Calculated properties

[DFT-r2SCAN] Co2Sc2O3Se2 [Immm] (remark: the magnetic order is undecided): largest atomic moment = 2.35 μB, magnetisation = 0.50 T
[DFT-r2SCAN] TiRuAs [No. 46] (remark: the magnetic order is undecided): magnetic moment = 0.10 μB per atom
[DFT-r2SCAN] Mn3Co4Si [I4/mmm]: largest atomic moment = 3.12 μB, magnetisation = 1.69 T, size of the spin polarisation at Fermi level = 99 %, lead of parallel spins over the best other order = 106 meV per magnetic atom
[r²SCAN+rVV10] BaBS3 [P1]: magnetic moment = 0.00 μB per atom
[PBEsol+DMFT at 600 K, paramagnetic] MgPd8Sn2 [No. 71], double counting: following, bands: pbesol, kelvin: 600: paramagnet's gap by DMFT = 0.0 eV, mass enhancement by DMFT = 1.01, electronic heat capacity coefficient γ by DMFT, per formula unit = 6.9 mJ/(mol K²), paramagnet's largest lasting local moment along one axis by DMFT = 0.01 μB, largest instantaneous local moment along one axis by DMFT = 0.57 μB
[diffusion Monte Carlo on cohesion (with LDA's fixed nodes)] LiBaPO4 [No. 173]: cohesive energy by diffusion Monte Carlo = 5.55 eV per atom
[r²SCAN+U] La5V2O12 [C2] (remark: the magnetic order is undecided): magnetic moment = 0.05 μB per atom
[DFT-r2SCAN] HfNi2Al5 [No. 139]: density = 6.26 g/cm³, energy above competing phases = 13 meV/atom, cohesive energy = 4.78 eV/atom, states at Fermi level = 0.28 per eV per atom